Calculated properties

Q: What does rVV10 give for substitutional P on the Se site (next to 1 Pt and 2 Sn) in PtSn2Se6 [C2/m] (on 1 of 18 sublattice sites)?
A: The energy of substitution is 1.0 eV.

Q: What does r²SCAN give for a neutral Au vacancy defect (site 2 of 2) in BiAuO2 [C2/m] (32-atom simulation cell)?
A: The mean radial shift ⟨Δr⟩ of the defect's first neighbours (negative if inward) is 0.005 Å and the maximum host-atom displacement Δr_max is 0.133 Å.

Q: What does HSE06 give for a Ca2RbCl5(100) slab [Immm] (10.5 Å thick film)?
A: The theoretical energy band gap is 5.4 eV.

Task: estimate the AM05 result for Tl substituting for Al in Ag7Al [Fm-3m] (1 in 4) (remark: doubtful).
Answer: density of states within about 0.4 eV of the Fermi energy 0.249 states/eV per atom

Task: estimate the HSE06+D3 result for a freestanding sheet of Tl2SrO2 [R-3m] (3L).
Answer: electron affinity (EA) 2.8 eV

Q: What does PBEsol give for Al substituting for Sn (site 3 of 3) in Sn3Ge13 [Cm] (1 in 6)?
A: The energy of substitution is 0.1 eV.

Q: What does SevenNet-0 (machine-learned potential) give for MoNb4Ge3 [I4/mcm]?
A: The volume per atom is 17 Å³/atom.

Q: What does r²SCAN give for substitutional Sn on the In site (14-fold site) in In3MgCa4 [R-3m] (on 1 of 12 sublattice sites)?
A: The energy of substitution is -0.4 eV.

Task: estimate the r2SCAN+rVV10 result for substitutional Br on the S site (site 2 of 2) in ordered CdS0.75Se0.25 [C2/m] (on 1 of 12 sublattice sites).
Answer: energy of substitution -0.2 eV

Q: What does HSE06 give for substitutional In on the Si site in Rh4YSi2 [P42/mnm] (on 1 of 8 sublattice sites)?
A: The energy of substitution is 2.4 eV.

Task: estimate the LDA result for FeSrN2 [Cmce].
Answer: density of states within about 0.4 eV of the Fermi energy 0.629 states/eV per atom

Task: estimate the PET-OMat-S (machine-learned potential) result for In2Ga2N3As [Cm].
Answer: formation energy 0.0 eV atom⁻¹

Q: What does HSE06 give for an ordered Sn0.8Ge0.2Te(110) slab [I4] (13.9 Å thick film)?
A: The theoretical energy band gap is 1.2 eV.

Q: What does r²SCAN give for Ti3Si [Pm-3n]?
A: The density of states within about 0.4 eV of the Fermi energy is 1.349 states/eV per atom.

Task: estimate the LDA result for MoTiSi [P31m].
Answer: density of states within about 0.4 eV of the Fermi energy 0.840 states/eV per atom

Q: What does LDA give for the (010) surface of CuGe3As4 [Pmn21] (13.3 Å film)?
A: The density of states within about 0.2 eV of the Fermi energy is 0.357 states/eV per atom.

Task: estimate the r²SCAN result for an Ag6LaBa2(10-10) slab [P6/mmm] (21.6 Å thick film).
Answer: γ_surf 0.7 J/m^2

Q: What does r2SCAN+D4 give for AuAgBaF12 [Pmm2] (remark: doubtful: it includes the strain energy of another functional's geometry)?
A: The BaAu2F12–BaAg2F12 mixing energy (P-4m2 endmembers as reference) is -1.344 meV/atom.

Task: estimate the HSE06 result for Ag4Sr4Te3SBr4 [I4mm].
Answer: theoretical density 5.639 g/cm^3, mean nearest-neighbor separation 2.921 Å, unit-cell parameter a 6.782 Å, unit cell dimension c 19.42 Å, avg. distance from Te to its 4 NNs 2.942 Å and avg. distance from S to its 4 NNs 2.678 Å

Q: What does PBEsol give for Ru2Ta [Fd-3m]?
A: The formation energy is 0.0 eV atom⁻¹.

Task: estimate the r²SCAN result for substitutional In on the Pb site (site 1 of 2) in SnPb3O6 [R-3] (x_In = 8.33%) (remark: doubtful).
Answer: net μ_spin per cell 0.986 μ_B

Task: estimate the PBEsol result for a neutral O vacancy (next to 1 Ge, 1 Hf and 1 Sn) in HfSn2GeO8 [Immm] (24-atom cell, from the pure elements).
Answer: formation energy 4.1 eV

Q: What does PET-OMat-S (machine-learned potential) give for a ZnZr2N(11-20) slab [R-3m] (8.1 Å thick film)?
A: The γ_surf is 1.8 J/m^2.

Task: estimate the r²SCAN result for ZnSiO3 [Ibam] (remark: doubtful: the cells may differ in a second way, such as a distortion that only some of them made, so their differences needn't come from the stated change).
Answer: directionally averaged hole effective mass (harmonic mean) 1.581 mₑ

Q: What does HSE06 give for a neutral P vacancy defect in EuLiPSe4 [Ama2] (28-atom simulation cell)?
A: The density of states within about 0.4 eV of the Fermi energy is 0.244 states/eV per atom, the spin polarization ratio near the Fermi energy is 81.11 %, the net μ_spin per cell is 27 μ_B and the max. atomic spin moment m_s is 6.812 μ_B.

Task: estimate the r2SCAN+rVV10 result for a sheet of MgNi3F8 [R-3m] (2 layers).
Answer: energy of cleavage 0.3 J/m^2

Q: What does vdW-DF2 give for a neutral As vacancy defect in ordered LaP0.5As0.5 [P4/mmm] (vs. pure elements, 32 atoms/cell) (remark: doubtful: it includes the strain energy of another functional's geometry)?
A: The formation energy is 3.0 eV.

Q: What does BEEF-vdW give for InMg2NaSe4 [I-42m] (remark: doubtful: it includes the strain energy of another functional's geometry)?
A: The formation energy is -1.0 eV atom⁻¹.

Q: What does LDA+SOC give for a ZrScP2(110) slab [P4/mmm] (10.5 Å thick film) (remark: doubtful: it includes the strain energy of another functional's geometry)?
A: The γ_surf is 1.0 J/m^2.

Q: What does PBEsol give for Zn2AuPdSr2 [Pmc21]?
A: The volume per atom is 22 Å³/atom.

Q: What does HSE06 give for substitutional Mo on the Zr site (next to 4 Sc and 8 Zr) in Zr5Sc4 [I4/mmm] (on 1 of 15 sublattice sites)?
A: The density of states within about 0.4 eV of the Fermi energy is 1.049 states/eV per atom.

Task: estimate the HSE06 result for a neutral P-on-As antisite (next to 1 Ga and 3 In) in In2Ga2P3As [Pm] (32-atom cell, from the pure elements).
Answer: formation energy -0.1 eV